Relaxed structures from a DFT study of Er on Al's site in Ga7AlAs8 (F-43m)

They can include metastable forms and reference structures, such as a clean host or a free molecule. Learned potentials proposed many of the starting structures, and made any amorphous part.

A periodic cell (Al7As64ErGa56), relaxed in r2SCAN with forces of up to 0.10 eV/Å left:
128
Lattice="-11.3396 0 11.3396 0 11.3396 11.3396 -11.3396 11.3396 0" pbc="T T T"
Ga -5.669 5.669 0.004
As -1.417 1.415 1.417
As -4.249 4.249 1.417
As -7.089 7.089 1.417
As -9.922 9.921 1.418
Ga -2.834 -0.001 2.834
Ga -5.67 2.835 2.836
Ga -8.504 5.669 2.835
Ga -11.34 8.504 2.834
Ga -8.508 11.34 2.833
Ga -11.339 14.17 2.833
As -1.417 4.249 4.249
As -7.09 9.922 4.248
As -4.251 1.415 4.251
As -7.086 4.254 4.253
As -9.924 7.088 4.251
As -4.254 7.086 4.254
As -12.733 9.946 4.25
As -9.95 12.73 4.255
Ga -5.671 0.002 5.671
Ga -8.503 2.835 5.668
Ga -2.836 2.835 5.67
Ga -11.336 5.666 5.67
Al -5.67 5.67 5.669
Ga -0.003 5.669 5.669
Ga -14.135 8.543 5.664
Ga -8.504 8.504 5.67
Al -11.342 11.336 5.681
Ga -5.669 11.334 5.668
Ga -8.543 14.134 5.663
As -7.091 1.416 7.09
As -9.922 4.247 7.092
As -4.253 4.254 7.085
As -12.754 7.085 7.087
As -7.085 7.085 7.085
As -1.417 7.089 7.089
As -15.593 9.924 7.088
As -9.921 9.92 7.088
As -4.249 9.922 7.09
As -12.759 12.758 7.086
As -7.086 12.751 7.086
As -9.925 15.592 7.087
Ga -8.508 0 8.508
Ga -5.668 2.835 8.503
Ga -14.136 5.661 8.542
Ga -8.504 5.671 8.504
Ga -2.836 5.669 8.503
Ga -17.018 8.547 8.549
Ga -11.336 8.504 8.504
Ga -5.671 8.503 8.504
Ga -14.173 11.342 8.504
Ga -8.504 11.335 8.504
Ga -2.833 11.34 8.508
Ga -5.662 14.136 8.541
Ga -11.343 14.174 8.504
Ga -8.547 17.016 8.547
Ga -11.34 19.844 8.508
As -9.924 1.417 9.924
As -7.092 4.247 9.922
As -12.733 4.251 9.948
As -15.593 7.086 9.924
As -9.92 7.089 9.921
As -4.252 7.088 9.924
As -12.757 9.921 9.922
As -7.088 9.919 9.921
As -1.418 9.921 9.922
As -4.255 12.73 9.948
As -15.591 12.758 9.92
As -9.921 12.757 9.921
As -12.759 15.592 9.919
As -7.087 15.592 9.925
As -18.431 9.95 9.951
As -9.952 18.426 9.952
Ga -8.508 2.831 11.341
Al -11.34 5.681 11.338
Ga -5.67 5.666 11.335
Ga -14.174 8.503 11.341
Ga -8.504 8.504 11.337
Ga -2.834 8.504 11.34
Al -16.998 11.34 11.339
Ga -11.338 11.34 11.338
Al -5.681 11.337 11.341
Ga -0.001 11.338 11.34
Ga -14.173 14.173 11.335
Ga -8.504 14.174 11.342
Ga -2.833 14.17 11.339
Al -11.343 16.997 11.342
Ga -8.508 19.844 11.34
As -9.95 4.25 12.731
As -4.25 9.946 12.732
As -18.427 12.73 12.731
As -12.733 18.427 12.732
As -12.757 7.088 12.757
As -7.086 7.085 12.754
As -15.59 9.921 12.757
As -9.923 9.922 12.757
As -12.757 12.756 12.757
As -7.086 12.758 12.758
As -15.592 15.589 12.754
As -9.92 15.591 12.758
Ga -8.544 5.66 14.134
Ga -5.664 8.543 14.135
Ga -17.016 14.133 14.135
Ga -14.134 17.012 14.134
Ga -14.174 5.672 14.174
Ga -17.006 8.505 14.174
Ga -11.341 8.503 14.174
Ga -14.174 11.335 14.174
Ga -8.504 11.342 14.174
Ga -11.334 14.173 14.172
As -18.551 15.465 15.467
As -15.463 18.553 15.463
As -9.924 7.086 15.593
As -12.757 9.921 15.589
As -7.088 9.924 15.594
As -15.592 12.753 15.591
As -9.92 12.758 15.591
As -12.753 15.589 15.591
Ga -14.174 8.504 17.006
Ga -8.549 8.547 17.018
Al -11.34 11.34 16.997
Ga -14.137 14.135 17.016
Er -17.018 17.013 17.014
As -9.952 9.951 18.43
As -12.732 12.73 18.426
As -15.47 15.469 18.548
As -18.561 18.561 18.561
Ga -11.342 14.171 19.847

A periodic cell (Al3As32ErGa28), relaxed in r2SCAN with forces of up to 0.17 eV/Å left:
64
Lattice="0 11.3396 0 -11.3396 0 0 0 0 11.3396" pbc="T T T"
Ga -8.477 2.83 0.01
Ga -2.816 2.828 0.029
Ga -5.645 5.661 0.025
Ga -8.491 8.496 0.024
Ga -2.823 8.492 0.032
Ga -11.321 11.33 0.022
Al -0.001 5.658 0.055
Al -5.66 11.315 0.054
As -7.077 1.388 1.423
As -1.396 1.41 1.444
As -9.925 4.234 1.417
As -7.06 7.087 1.441
As -1.404 7.08 1.448
As -9.906 9.912 1.447
As -4.232 9.914 1.442
As -4.231 4.247 1.451
Ga -5.65 2.786 2.82
Ga -8.521 5.662 2.802
Ga -11.319 2.827 2.866
Ga -2.822 5.687 2.859
Ga -11.329 8.494 2.861
Ga -5.634 8.509 2.857
Ga -8.494 11.334 2.864
Ga -2.821 11.33 2.852
As -7.201 4.113 4.117
As -9.948 1.366 4.287
As -4.229 1.407 4.283
As -1.399 4.253 4.272
As -9.9 7.075 4.275
As -4.212 7.115 4.25
As -7.063 9.919 4.274
As -1.4 9.92 4.269
Ga -8.517 2.778 5.666
Ga -2.746 2.778 5.691
Ga -11.313 5.66 5.697
Ga -8.524 8.548 5.686
Ga -2.809 8.509 5.663
Ga -5.647 11.334 5.699
Al -0.002 11.306 5.7
Er -5.765 5.556 5.814
As -7.055 1.424 7.112
As -1.364 1.378 7.127
As -9.878 4.25 7.107
As -1.396 7.089 7.103
As -9.929 9.935 7.116
As -4.223 9.915 7.109
As -4.041 4.105 7.249
As -7.209 7.26 7.26
Ga -11.295 2.832 8.525
Ga -11.321 8.494 8.535
Ga -8.475 11.338 8.52
Ga -2.819 11.334 8.536
Ga -5.604 2.781 8.572
Ga -8.519 5.689 8.578
Ga -2.745 5.661 8.571
Ga -5.642 8.554 8.572
As -9.895 1.405 9.943
As -7.05 4.246 9.934
As -4.232 7.073 9.943
As -4.234 1.366 10
As -1.362 4.234 9.979
As -9.946 7.071 9.994
As -7.072 9.944 9.979
As -1.404 9.911 9.952

A periodic cell (Al3As32ErGa28), relaxed in HSE06 with forces of up to 0.13 eV/Å left:
64
Lattice="0 11.3396 0 -11.3396 0 0 0 0 11.3396" pbc="T T T"
Al -0.009 5.668 0.007
Al -5.668 11.326 0.007
As -7.091 1.392 1.38
As -1.413 1.419 1.412
As -9.944 4.245 1.38
As -4.242 4.253 1.407
As -7.082 7.094 1.408
As -1.399 7.096 1.398
As -9.917 9.923 1.412
As -4.24 9.937 1.398
Ga -8.503 0.004 2.828
Ga -2.828 0 2.827
Ga -11.332 2.833 2.828
Ga -5.663 2.787 2.773
Ga -8.549 5.673 2.773
Ga -2.803 5.684 2.802
Ga -11.335 8.508 2.826
Ga -5.652 8.534 2.802
As -7.235 4.101 4.074
As -9.957 1.379 4.245
As -4.245 1.418 4.244
As -1.408 4.253 4.241
As -9.918 7.091 4.244
As -4.158 7.178 4.159
As -7.083 9.928 4.241
As -1.399 9.936 4.239
Ga -8.551 2.785 5.646
Ga -5.664 0.001 5.662
Ga -2.774 2.787 5.662
Er -5.732 5.603 5.73
Ga -11.335 5.671 5.662
Ga -2.802 8.534 5.653
Ga -8.548 8.561 5.662
Al -0.009 11.326 5.668
As -7.078 1.424 7.077
As -1.381 1.392 7.09
As -9.911 4.258 7.078
As -1.407 7.093 7.081
As -4.243 9.929 7.082
As -9.942 9.954 7.091
As -4.075 4.103 7.233
As -7.233 7.26 7.233
Ga -8.498 0.013 8.497
Ga -2.828 0.003 8.502
Ga -11.323 2.838 8.497
Ga -5.646 2.785 8.549
Ga -8.55 5.689 8.55
Ga -2.774 5.674 8.547
Ga -11.333 8.508 8.502
Ga -5.662 8.561 8.548
As -9.917 1.419 9.917
As -1.381 4.245 9.942
As -7.078 4.257 9.911
As -4.245 7.09 9.919
As -1.412 9.924 9.918
As -7.091 9.954 9.941
As -4.245 1.379 9.955
As -9.956 7.091 9.954
Ga -11.335 0.001 11.336
Ga -8.498 2.838 11.324
Ga -2.828 2.834 11.331
Ga -5.664 5.671 11.335
Ga -8.502 8.507 11.331
Ga -2.827 8.509 11.335

A periodic cell (Al3As32ErGa28), relaxed in DD-RSH-CAM:
64
Lattice="0 11.3396 0 -11.3396 0 0 0 0 11.3396" pbc="T T T"
Al -0.012 5.668 0.01
Al -5.668 11.324 0.01
As -7.086 1.39 1.378
As -1.413 1.419 1.412
As -9.946 4.249 1.378
As -4.242 4.256 1.408
As -7.08 7.094 1.408
As -1.398 7.093 1.398
As -9.917 9.923 1.412
As -4.242 9.938 1.398
Ga -8.502 0.004 2.829
Ga -2.829 0.002 2.828
Ga -11.332 2.834 2.829
Ga -5.661 2.789 2.774
Ga -8.547 5.675 2.774
Ga -2.806 5.685 2.805
Ga -11.334 8.507 2.828
Ga -5.651 8.53 2.805
As -7.23 4.106 4.076
As -9.96 1.376 4.25
As -4.247 1.419 4.246
As -1.409 4.256 4.241
As -9.916 7.089 4.246
As -4.168 7.168 4.168
As -7.08 9.927 4.241
As -1.398 9.938 4.241
Ga -8.549 2.787 5.646
Ga -5.664 0 5.664
Ga -2.775 2.789 5.66
Er -5.736 5.599 5.733
Ga -11.335 5.671 5.664
Ga -2.805 8.531 5.65
Ga -8.546 8.561 5.66
Al -0.011 11.324 5.667
As -7.077 1.427 7.077
As -1.379 1.39 7.086
As -9.909 4.258 7.077
As -1.408 7.095 7.08
As -4.241 9.927 7.08
As -9.945 9.957 7.086
As -4.078 4.108 7.228
As -7.227 7.257 7.227
Ga -8.496 0.012 8.495
Ga -2.83 0.004 8.501
Ga -11.324 2.839 8.495
Ga -5.646 2.788 8.547
Ga -8.548 5.69 8.547
Ga -2.775 5.675 8.546
Ga -11.331 8.506 8.501
Ga -5.66 8.56 8.546
As -9.916 1.42 9.915
As -1.379 4.249 9.944
As -7.077 4.258 9.908
As -4.247 7.089 9.916
As -1.413 9.923 9.916
As -7.086 9.956 9.944
As -4.251 1.376 9.959
As -9.959 7.085 9.959
Ga -11.335 0.001 11.334
Ga -8.496 2.839 11.323
Ga -2.83 2.834 11.331
Ga -5.665 5.671 11.334
Ga -8.502 8.506 11.331
Ga -2.829 8.507 11.334
